Calculated properties

Task: estimate the LAK on r²SCAN geometries result for an O atom (bonded to 2 In and 2 Ga; 2.91 Å from the defect) at an O vacancy holding one H (charge +1; as H on metal; the missing O was bonded to 3 In; nearest metals In at 2.1 Å, In at 2.1 Å, In at 2.2 Å, Zn at 2.9 Å and Ga at 3.4 Å) in a-InGaZnO4 obtained at a quenching rate of 3 K ps⁻¹ (remark: such values missed their lab check; a learned potential made the glass).
Answer: quadrupole coupling C_Q of ¹⁷O -3.48 MHz

Task: estimate the ωB97M-V//ωB97X-D3(BJ) result for gaseous TaO(OH) (name: hydroxooxotantalum) (remark: spin-contaminated).
Answer: change in the cation's energy on relaxing from the neutral's geometry -0.13 eV and change in the anion's energy on relaxing from the neutral's geometry -0.17 eV

Q: What does ωB97X-D3(BJ) give for gaseous Ni(O2CH)2⁺ (doublet, cation of: bis(formato)nickel)?
A: The zero-point energy is 1.347 eV.

Task: estimate the r²SCAN ΔSCF result for an added O atom (bonded to 1 Ti at 1.70 Å and 1 Si at 1.81 Å with an angle of 160°; 2.0 Å into the amorphous SiO2 from the electrode's outer plane) at interstitial O (2.0 Å into the amorphous SiO2 from the electrode's outer plane) in a stack of junction of amorphous HfO2 and amorphous SiO2 between TiN(001) slabs with its oxygen content raised by 1.7 atoms per square nanometer (remark: atoms' shifts narrowly missed their lab check; one small model of the interface; the oxide's binding energies are probably too high).
Answer: core-level O 1s binding energy (from the Fermi level, calibrated to one measured line) 529.60 eV